Calculated properties

Crystal; Symmetry; System; Theory; WF [eV]
ReGe2; C2/m; (100) surface, 8.0 Å film; r2SCAN+D3(BJ); 4.75
orthorhombic YCu₂(100) surface; Imma; film 4.2 angstroms in thickness; GGA-PBEsol; 3.72
TaNbC; P3m1; (11-20) surface, 4.7 Å film; GGA-PBEsol; 3.57
tetragonal CoPdGeSi(110) surface; P4mm; film 7.0 angstroms in thickness; GGA-PBE; 4.65
orthorhombic BaGe₅(110) surface; Imma; film 6.3 angstroms in thickness; rSCAN; 4.04
trigonal HfTe₂; P3̄m1; two-dimensional structure, layer count 5; RPBE; 4.64
C; -; substitutional nitrogen dopant in a sheet, 1 of 32 replaced; r²SCAN; 3.49
hexagonal FeNi(112̄0) surface; P6̄m2; film 8.8 angstroms in thickness; vdW-DF-C09; 4.08